First-principles data

Q: What does OFR2 give for an O substitutional on N in UNCl (space group P4/nmm) (1-in-8 replacement) (remark: doubtful)?
A: The electronic DOS in a window of about ±0.4 eV centered on the Fermi energy is 0.966 states/eV per atom and the spin polarization around the Fermi energy is 97.69 %.

Q: What does r2SCAN give for a neutral Na-site vacancy (site 1 of 2) in sodium palladium silicide NaPd3Si2 (space group Imm2) (36-atom host supercell)?
A: The electronic DOS in a window of about ±0.4 eV centered on the Fermi energy is 0.231 states/eV per atom.